Calculated properties

When gaseous Mo(CO)5 (name: pentacarbonylmolybdenum) is calculated with B2GP-PLYP-D3(BJ)//ωB97X-D3(BJ) (remark: this method's mean absolute error is over its lab check's limit), the adiabatic IE is 8.41 eV.
When gaseous HfCl3(NiPr2) (name: trichloro(diisopropylamido)hafnium) is calculated with binary-encounter-Bethe (BEB) theory on Hartree-Fock orbitals with an ωB97M-V threshold (remark: not checked against measurements; Hartree-Fock's electronic state may differ from DFT's), the maximum total electron ionization cross section σ_max is 29.5 Å² and the electron energy at the peak of the ionisation cross section is 76 eV.
When Ag in place of one Si atom 3.5 Å below the Ni-terminated δ-Ni2Si(100) surface (axes b < a < c) is calculated with RPBE on rescaled rev-vdW-DF2 geometries (remark: the same calculation in rev-vdW-DF2 missed its lab check on pure metals; the clean slab may be magnetic), the formation energy of substitutional Ag on the Si site (referenced to the elemental solids) is 2.72 eV.
We ran DD-PBE0 on r2SCAN+rVV10 geometries on Hf-doped SrTiO3 perovskite (1 Hf replacing Ti per 4 f.u.) (pseudomorphic (001) film on LaNiO3, P4 symmetry) (remark: not checked against measurements; for one orientation of the dopants) and found that its calculated band gap is 3.93 eV.
When the initial uptake of TaCl5 after the inhibitor (dimethylamino)trimethylsilane (100 Pa; a layer with a one-molecule gap in each cell wherever it stays) on pristine W(110) compared with an amorphous Si3N4 surface carrying 4.3 NH2 and 4.3 NH groups per nm² (precursor supplied at 10 Pa) is calculated with transition-state theory on rev-vdW-DF2//r2SCAN+rVV10 (no better than guessing on published processes) (remark: this method missed its lab check on sticking probabilities; first steps on ideal surfaces, not a film's selectivity; one patch of a glass that a learned potential made; the slab has a lower form; this approach missed its lab check on selectivity; uptake on W(110) may be too high), the log10 of the uptake rate ratio of W(110) to Si3N4 at 250 °C is 0.0, the log10 of the uptake rate ratio of W(110) to Si3N4 at 400 °C is 0.0 and the log10 of the uptake rate ratio of W(110) to Si3N4 at 550 °C is 0.4.
When Cu on Si's site in 4H-SiC in P63mc (on the hexagonal site of Si, net spin 1 μB at charge -2 and 0 μB at charge -3) is calculated with HISS + one-dimensional multiphonon theory with HSE06 coupling (remark: such values missed their lab check badly, and real capture can be far faster), the electron-capture cross section of the -2 charge state at room temperature, direct multiphonon process is 6.7e-20 cm².
We ran transition-state theory on rev-vdW-DF2//r2SCAN+rVV10 on the reaction O-H* + AlMe2(OiPr) → O-AlMe(OiPr)* + CH4 (AlMe2(OiPr) = isopropoxodimethylaluminium) at a full inhibitor layer of acetylacetone (enol) (bound by Hacac + OH* → C5H7O2* + H2O; 3.6 per nm²), less one molecule per cell, on a-Al2O3 with an OH site density of 7.2 sites/nm² (lateral cell area 1.11 nm², under 10 Pa of gas) (remark: not checked against measurements; one patch of a glass that a learned potential made; the slab has a lower form; with estimated vibrations) and found that its common logarithm of the forward reaction rate coefficient (per second, from the adsorbed state) at 250 °C is 5.5.
When tetraisopropoxohafnium adsorbed on methylated amorphous SiO2 with 2.8 Si-CH3/nm² and 1.4 OH/nm² (model of SiOCH) (1.45 nm² supercell) is calculated with r2SCAN+rVV10 (remark: one patch of a glass that a learned potential made; the slab may have a lower form), the change in the cell's dipole moment on adsorption (positive if its positive end points outward) is 0.35 e Å, the ZPE correction to E_ads is 0.12 eV and the adsorption entropy ΔS_ads at 250 °C and 1 bar, harmonic approximation is -271 J/(mol K).
When the etch step (*Si)(*SiH)2SiH + H2O(g) + H2O(g) → (*Si)(*SiH)2Si(OH) + H2(g) + H2O(g) (H2O replacing H, with a second H2O as the proton's relay) on H/Si(110) at a coverage of one H on every top-layer Si atom (1.25 nm² surface cell) is calculated with transition-state theory on rev-vdW-DF2//r2SCAN+rVV10 (remark: r2SCAN+rVV10 missed its lab check on barriers), the log10 of the rate constant in s⁻¹ for reaction from the adsorbed state at 25 °C is -10.8, the log10 of the rate constant in s⁻¹ for reaction from the adsorbed state at 250 °C is -2.4 and the log10 of the rate constant in s⁻¹ for reaction from the adsorbed state at 600 °C is 2.0.
When a Ga atom (bonded to 5 O; 3.84 Å from the defect) at an O vacancy (charge +2; the missing O was bonded to 3 Ga; nearest metals Ga at 1.8 Å, Ga at 2.2 Å, Ga at 2.4 Å, Ga at 2.4 Å and Ga at 3.2 Å) in Ga2O3 (amorphous) is calculated with r²SCAN (remark: not checked against measurements; a learned potential made the glass; includes a lasting rearrangement of the glass; without the cell's charged background, about 0.2 eV higher per unit of positive charge; with the core hole its sign may differ), the ΔEB(Ga 1s, initial state) with respect to the pristine-film Ga average is 0.14 eV and the initial-state contribution to the Ga 1s binding energy shift, referenced to the same atom with no defect present is 0.08 eV.
When the gas-phase dissociation Cu(acac)(PF3)⁺ → Cu(PF3)⁺ + acac (acac: acetylacetonato) is calculated with ωB97M-V//ωB97X-D3(BJ) (remark: not checked against measurements), the energy of dissociation at 0 K is 2.95 eV.
We ran HSE06 on amorphous In_3Ga_2Zn_1O_x (remark: a learned potential made the glass; not checked against measurements) and found that its electron effective mass (mean) is 0.247 m0.
We ran detailed balance with unit sticking on r2SCAN+rVV10//rev-vdW-DF2 on SiH3OC(CH3)(CHC(CH3)(O))* on Si-terminated IrSi(011) (b < a < c setting) (remark: the same calculation in rev-vdW-DF2 missed its lab check on binding energies; a lower, chelated state may have been missed) and found that its desorption rate constant at 200 °C, log10(k/s⁻¹) is -3.9, its desorption rate constant at 300 °C, log10(k/s⁻¹) is 0.2 and its desorption rate constant at 400 °C, log10(k/s⁻¹) is 3.0.
We ran HSE06 on r2SCAN geometries on an In atom (bonded to 5 O at 2.07 to 2.21 Å) in amorphous InGaZnO_x (In/Ga/Zn molar ratio 1/1/4) (quenched, defect-free, sample ID 2) (remark: such values missed their lab check, which had only other elements; a learned potential made the glass) and found that its ¹¹⁵In quadrupolar coupling constant C_Q is -235 MHz.
When an O atom (bonded to 2 In and 1 Ga; to 3 In and 1 Ga without the defect; 2.77 Å from the defect) at an O vacancy (charge 0; the missing O was bonded to 2 In and 1 Ga; nearest metals In at 1.7 Å, In at 1.9 Å, Ga at 2.3 Å, In at 3.3 Å and In at 3.7 Å) in amorphous InGaZnO_x (In/Ga/Zn molar ratio 3/1/2) is calculated with HSE06 on r2SCAN geometries (remark: such values missed their lab check; a learned potential made the glass; it may ionize in a larger cell), the NQCC C_Q for ¹⁷O is -4.47 MHz.
When an isolated neutral Br–Ba atom pair (zero of energy at infinitely separated atoms, lowest electronic state obtained) is calculated with scalar-relativistic r2SCAN (remark: not checked against measurements), the interaction energy at a separation of 0.3 Å is 11273.3 eV, the interaction energy at a separation of 0.35 Å is 7677.7 eV, the interaction energy at a separation of 0.4 Å is 5271.8 eV, the interaction energy at a separation of 0.45 Å is 3735.0 eV, the interaction energy at a separation of 0.5 Å is 2744.4 eV and the interaction energy at a separation of 0.6 Å is 1589.6 eV.
We ran harmonic transition-state theory on RPBE//rev-vdW-DF2 on the reaction SiHCl3* → SiCl3* + H* on Ni/Si-terminated NiSi(111) precovered with 2.6 Si per nm² (1.16 nm² cell) (remark: may be too fast, as any rise to the separated fragments isn't counted; the reactant is unbound in this method, so this means little) and found that its log10(kf/s⁻¹) at 200 °C is 4.3, its log10(kf/s⁻¹) at 300 °C is 5.6 and its log10(kf/s⁻¹) at 400 °C is 6.5.
We ran r2SCAN+rVV10 on r2SCAN geometries on one additional Mg atom in an sp²-bonded amorphous BN network (q = 0, ensemble mean over amorphous models, lowest-energy site in each) (remark: not checked against measurements; the glass is a bond-switching model; the glass settled further in some cells) and found that its formation energy in the Mg-rich limit (bulk Mg reference) is -1.83 eV and its E_sol (ref. free Mg atom) is -3.65 eV.
We ran r2SCAN+rVV10//rev-vdW-DF2 on the reaction cyclo[CCHCHCHCH]* → cyclo[CCCHCHCH]* + H* on Al/Sc-terminated Al3Sc(111) precovered with 13.8 Al per nm² (surface cell area 1.16 nm²) (remark: the same calculation in rev-vdW-DF2 missed its lab check on clean surfaces' barriers; the surface itself rearranges; an adsorbed state may be short-lived) and found that its reverse activation barrier from the separately adsorbed products is 0.84 eV.
We ran PBEsol ΔSCF on r2SCAN+rVV10 geometries on a surface Ti atom (bonded to 7 Si, and to Cl of the adsorbate; 0.1 Å above the adsorbate-free surface's top heavy atom) beside reacted AlMe2Cl (inserted into a surface bond) on clean C54 TiSi2(001) surface (coverage = 0.64/nm2) (remark: its lab check passed, but had no case like this; the thin slab distorts; the surface is metastable, as it has a lower form; other products may be lower) and found that its Ti 2p3/2 relative binding energy (substrate line set to zero) is 0.63 eV.
When NbNiSi in Pnma (r²SCAN geometry, b < a < c setting) is calculated with r²SCAN, the (ρ₀λ)_a, constant mean free path is 13.5 ×10⁻¹⁶ Ω m², the product of bulk resistivity and electron mean free path for current along b, with constant mean free path is 24.8 ×10⁻¹⁶ Ω m², the ρλ along the c axis at constant λ is 18.8 ×10⁻¹⁶ Ω m² and the constant-mean-free-path ρλ (harmonic mean over the three principal axes) is 17.9 ×10⁻¹⁶ Ω m².
We ran ωB97M-V/SMD//B3LYP-D4 on the reaction of water with Si(OH)3–CH(SiH3)2 (model compound for SiC or SiCO) that cleaves the Si–C linkage in aqueous solution (extra explicit H2O: 3, medium: pure water, mechanism: associative) (remark: this method missed its lab check) and found that its relative Gibbs energy of the pre-reactive complex (25 °C, separated reactants as zero) is 10.3 kJ mol⁻¹, its ΔG(separated reactants → intermediate adduct) at 25 °C is 107.3 kJ mol⁻¹, its ΔG‡ of TS2 for Si–C cleavage with 3 H transfers at 25 °C, measured from the separated reactants is 152.9 kJ mol⁻¹ and its Gibbs free energy change from the separated reactants to the product complex at 25 °C is -65.5 kJ mol⁻¹.
When the gas-phase dissociation PH2(vinyl) → PH(vinyl) + H is calculated with r2SCAN-D4//ωB97X-D3(BJ) (remark: not checked against measurements), the 0 K bond dissociation energy is 3.02 eV.
When the gas-phase dissociative electron attachment e⁻ + MoCl2(PMe3)2 → MoCl(PMe3)2⁻ + Cl is calculated with B2GP-PLYP-D3(BJ)//ωB97X-D3(BJ) (remark: not checked against measurements; a ground state's spin is unsure), the reaction threshold energy from thermochemistry at 0 K is 3.79 eV.
When an isolated pair of neutral Ar and Ca atoms (lowest electronic state found, relative to the separate atoms) is calculated with scalar-relativistic Hartree-Fock (remark: not checked against measurements), the interaction energy at a separation of 0.2 Å is 7105.8 eV, the interaction energy at a separation of 0.25 Å is 4573.3 eV, the interaction energy at a separation of 0.3 Å is 3082.8 eV, the interaction energy at a separation of 0.35 Å is 2116.6 eV, the interaction energy at a separation of 0.4 Å is 1507.3 eV and the interaction energy at a separation of 0.45 Å is 1111.5 eV.
When the gas-phase dissociative electron attachment e⁻ + SnMeF → SnMe⁻ + F is calculated with PBE0-D3(BJ)//ωB97X-D3(BJ) (remark: not checked against measurements), the reaction threshold energy from thermochemistry at 0 K is 4.02 eV.
When a surface Ir atom (bonded to 9 Ir, and to C of the adsorbate; 1.1 Å below the adsorbate-free surface's top heavy atom) beside reacted ZnEt2 (split into C2H5Zn (on Ir) and C2H5 (on Ir)) on Ir(111), with a quarter layer of O in fcc hollows (2×2) (coverage 0.98 per nm²) is calculated with r2SCAN+rVV10 (remark: other products may be lower), the smallest bond length d(Ir–Ir) is 2.71 Å, the largest bonded Ir–Ir distance is 2.80 Å and the d(Ir–C_ads) is 2.13 Å.
When perovskite-type SrTiO3 ((111)-oriented P1 film, misfit strain um = -1%, pseudocubic lattice vectors ordered a ≤ b ≤ c) is calculated with PBEsol (remark: the same calculation in r2SCAN+rVV10 missed its lab check; functionals disagree on whether it's polar; the soft mode is very sensitive to the pseudopotentials; the cell is polar, so this may be a frozen ferroelectric's response; its symmetry isn't settled; r2SCAN+rVV10 missed a lab check of how strain shifts anatase's soft mode; omits the quantum motion that keeps real SrTiO3 non-polar), the soft-mode frequency along the a axis is 69 1/cm, the soft-mode frequency along the b axis is 69 1/cm, the ω_soft (E ∥ c) is 46 1/cm, the a-axis soft-mode contribution normalized to the a-axis ionic dielectric constant is 0.45, the soft-mode share of the b-axis lattice permittivity is 0.48 and the Δε_soft/ε_ion along c is 0.66.
We ran r2SCAN ΔSCF on an O atom (neighbours In at 2.04 Å (which has 4 O), In at 2.06 Å (5 O), In at 2.09 Å (5 O); 2.54 Å from the defect) at an O vacancy (charge 0; the missing O was bonded to 2 In and 1 Ga; nearest metals Ga at 1.6 Å, In at 2.2 Å, In at 2.6 Å, Ga at 3.0 Å and In at 3.6 Å) in amorphous In-Ga oxide (In:Ga = 3:1) (remark: not checked against measurements; a learned potential made the glass) and found that its O 1s core-level shift (CLS) from the mean O binding energy in the pristine film is 0.10 eV.
When the C_As defect in gallium(III) arsenide (μi = μi(pure element) for every species) is calculated with HSE06 (remark: not checked against measurements), the E_form (EF at midgap) is 2.53 eV, the defect charge state q (EF at midgap) is -1 e and the E_f(q = -1, EF = E_VBM) is 3.21 eV.
We ran HSE06 on W on C's site in C in Fd-3m (remark: not converged with the cell's size; spin-orbit coupling matters here, and is left out; less sure for a partly filled d or f shell; the host's gap may be too narrow) and found that its E(0/-1) - E_VBM is 4.24 eV and its E_CBM - E(0/-1) is 1.06 eV.
When adsorbed SiCH3 on CoSi(100) (mixed Co/Si termination, O precoverage 7.7 nm⁻²) (surface cell area 1.17 nm²) is calculated with RPBE//rev-vdW-DF2 (remark: the same calculation in rev-vdW-DF2 missed its lab check on clean surfaces; the surface itself rearranges; the layer rearranges into a lower form than its reference), the energy of formation from CH4(g), SiH4(g) and H2(g) is 0.00 eV and the ΔΔE_ads vs. clean surface (positive = weaker binding) is -0.21 eV.